compound & symmetry & case & functional & remark & change in formation energy at a hydrostatic volume change of -1.5% (charge -1, Fermi level at the valence band top) [meV] & change in formation energy at a hydrostatic volume change of +1.5% (charge -1, Fermi level at the valence band top) [meV] & change in formation energy at -2% biaxial strain in the (001) plane (charge -1, Fermi level at the valence band top) [meV] & change in formation energy at +2% biaxial strain in the (001) plane (charge -1, Fermi level at the valence band top) [meV] & change in formation energy at -1% strain under uniaxial stress along [100] in the most favourable orientation (charge -1, Fermi level at the valence band top) [meV] & change in formation energy at +1% strain under uniaxial stress along [100] in the most favourable orientation (charge -1, Fermi level at the valence band top) [meV] \\
\hline
4H-silicon carbide & P6$_3$mc & titanium replacing silicon complexed with a nitrogen interstitial, in its lowest form at each charge & HSE06 & not checked against measurements & 365 & -356 & 463 & -644 & -17 & -175 \\